compound; symmetry; system; method; average DOS within approximately ±0.4 eV of the Fermi level [states/eV per atom]
Ba₄PdCuZn₂; P6̄m2; Li incorporated on the Zn sublattice (next to 3 Pd), 1/8 substitution; HSE06; 0.722